Computed values

Calculations on O in an interstitial position complexed with Cl incorporated on the C sublattice in 4H-SiC (P6₃mc) (4H polytype, charge +3, on the C site with 4 Si at 1.88 to 1.90 Å, atom: O with 1 C at 1.43 Å and 1 Si at 1.62 Å, part of the defect) with r2SCAN ΔSCF (remark: such values missed their lab check) yield a core-level O 1s binding-energy shift (relative to O on C's site at charge +2) of -1.16 eV, an initial-state part of the O 1s shift (relative to O on C's site at charge +2) of -1.87 eV and a final-state (screening) part of the O 1s shift (relative to O on C's site at charge +2) of 0.71 eV.
With HSE06 on r2SCAN geometries, we obtain for Na interstitial at the Lomer dislocation in Si (Fd3̄m) (Burgers vector 1/2⟨110⟩, line along ⟨110⟩, glide plane (001), core structure: 5/7 ring, one defect per 15.4 Å of line) (remark: the same calculation in r2SCAN missed its lab check; the crystal between the cell's cores is strongly sheared) a binding energy to the dislocation (positive if they attract, Fermi level 0.23 eV above the valence band) of 1.63 eV and a binding energy to the dislocation (positive if they attract, Fermi level 0.93 eV above the valence band) of 1.63 eV.
With DFT-PBEsol, we obtain for the band of the C-C stretch of CH2 bonded to two C (mixed with the rock of CH2 bonded to two C; wag of CH2 bonded to two C; the highest in wavenumber of 4 such; one mode per cell) at the reacting site after the step O-H* + Ir(EtCp)(cod) → O-Ir(cod)* + EtCpH (cod = 1,5-cyclooctadiene) on OH-terminated α-cristobalite SiO₂(101) with 4.9 single Si-OH groups per nm² (in-plane cell area of 1.6 nm²) (remark: not checked against measurements; another conformer than in r2SCAN+rVV10; the product may have lower forms) an infrared intensity (per cell, field normal to the surface) of 7.2 km/mol.
Calculations on Au incorporated on the Li sublattice in ferroelectric LiTaO₃ (R3c) (using elemental reference phases for the atomic chemical potentials) with r2SCAN with HSE06 band edges (remark: not checked against measurements) yield a formation energy with Fermi level in mid gap of 5.92 eV and a most stable charge with Fermi level in mid gap of 0.00 e.
With rev-vdW-DF2, we obtain for the Ir(acac)(CO)₂* → Ir(acac)(CO)* + CO* step on iridium (111) bearing 15.5 Zn per nm² (1.61 nm² cell, acac: acetylacetonate) a Ir-C distance in the transition state (breaking bond) of 3.02 Å, a magnitude of the transition state's imaginary frequency (rigid slab) of 30 cm-1, a net Bader charge on the adsorbate in the transition state of -0.76 e and a zero-point correction to the forward barrier of -0.09 eV.
Calculations on a surface Ga atom (bonded to 3 O, and to N of the adsorbate; 1.1 Å below the adsorbate-free surface's top heavy atom) beside the adsorbed product of the step Hf(NMe2)3* → Hf(NMe2)2* + NMe2* (earlier: Hf(NMe2)4 dissociates at its bond to NMe2) on clean surface of InGaZnO₄ in the amorphous phase (coverage = 0.86/nm2) with r2SCAN ΔSCF on r2SCAN+rVV10 geometries (remark: its lab check passed, but had no case like this; one small patch, and a learned potential made the glass; its calibration, in a metal, may not carry over; the product may have lower forms) yield a core-level Ga 2p3/2 binding energy (from the vacuum level of the adsorbate-free surface, calibrated to one measured line) of 1123.01 eV.
Calculations on a missing N atom complexed with Hf incorporated on the Al sublattice in wurtzite AlN (P6₃mc) (charge 0, spin 1, about Cs symmetry, nucleus: Al with 4 N at 1.89 to 1.93 Å, 4.82 Å from the atom with the most spin) with PBEsol on HSE06 geometries (remark: the isotropic part lacks core polarization) yield an isotropic ²⁷Al hyperfine coupling a of 6.26 MHz and an axial ²⁷Al hyperfine coupling b (A∥ = a + 2b) of 0.56 MHz.
With DFT-r2SCAN, we obtain for an O atom (bonded to 2 In and 1 Ga; 3.11 Å from the defect) at an O vacancy holding one H (charge +1; as H on metal; the missing O was bonded to 1 In, 1 Ga and 1 Zn; nearest metals Ga at 1.7 Å, In at 2.3 Å, Zn at 2.4 Å, In at 3.3 Å and Zn at 3.3 Å) in amorphous InGaZnO_x (In/Ga/Zn molar ratio 2/1/2) (remark: not checked against measurements; a learned potential made the glass; without the cell's charged background, about 0.2 eV higher per unit of positive charge; with the core hole its sign may differ) an initial-state O 1s binding-energy shift (relative to its element's mean in the defect-free film) of 0.03 eV and an initial-state O 1s binding-energy shift (relative to the same atom without the defect) of 0.05 eV.
Calculations on Au diffusing interstitially in CuAu-I ordered InGaAs₂ (P4̄m2) (an ordered alloy, path: the lowest for long-range travel within one plane, charge +1) with DFT-PBEsol (remark: a rival form or path lies close; not checked against measurements) yield a lowest principal value of the saddle's elastic dipole less the ground state's orientation average (positive if it expands the crystal) of -7.1 eV, a middle principal value of the saddle's elastic dipole less the ground state's orientation average (positive if it expands the crystal) of -2.3 eV and a highest principal value of the saddle's elastic dipole less the ground state's orientation average (positive if it expands the crystal) of 2.1 eV.
With r2SCAN with half a core hole, we obtain for an O atom (neighbours Zn at 1.88 Å (which has 4 O), Ga at 1.88 Å (4 O), Ga at 1.90 Å (5 O); 2.03 Å from the defect) at an O vacancy (charge +2; the missing O was bonded to 1 In, 2 Ga and 1 Zn; nearest metals Ga at 1.9 Å, Zn at 2.2 Å, In at 2.3 Å, Ga at 2.4 Å and Ga at 3.5 Å) in amorphous InGaZnO_x (In/Ga/Zn molar ratio 1/4/1) (broadening of 1 eV, energy axis shifted so the ZnO peak matches experiment) (remark: such values missed their lab check; a learned potential made the glass; includes a lasting rearrangement of the glass) an onset of the O K-edge absorption (where the cross-section reaches 0.25 Mb) of 532.66 eV, a centroid of the O K-edge absorption (over 528 to 548 eV) of 539.09 eV, a peak energy of the O K-edge absorption (1st of 4 peaks) of 534.9 eV, a peak energy of the O K-edge absorption (2nd of 4 peaks) of 538.5 eV, a peak energy of the O K-edge absorption (3rd of 4 peaks) of 540.8 eV and a peak energy of the O K-edge absorption (4th of 4 peaks) of 542.6 eV.
With RPBE//r2SCAN+rVV10, we obtain for the ligand transfer F* + Al(C2H5)3 → C2H5* + AlF(C2H5)2, which hands C2H5 to a top Al atom (originally bonded to 2 O and 2 F) on F-covered amorphous Al₂O₃ (7.2 F atoms/nm²) (surface area of 1.11 nm² per cell) (remark: not checked against measurements; one patch of a glass that a learned potential made; the surface is metastable, as it has a lower form) an adsorption energy before reaction (negative if bound) of -0.54 eV, a reaction energy (from the separated reactants to the separated products) of -0.18 eV, a reaction energy (from the separated reactants to the adsorbed products, before desorption) of -0.02 eV and a desorption energy of the gaseous product of -0.16 eV.
With ωB97M-V//r2SCAN+rVV10, we obtain for the reaction Al(Me2amd)* + F* + H(Me2amd)(g) → Al(Me2amd)2* + HF(g) (Me2amd = N,N'-dimethylacetamidinate) at a top Al atom (originally bonded to 6 F) on α-AlF3(01-12) at its sixfold site (1.92 nm² cell) (remark: not checked against measurements; a state may be metastable) a reaction energy of the ligand's uptake of 1.58 eV.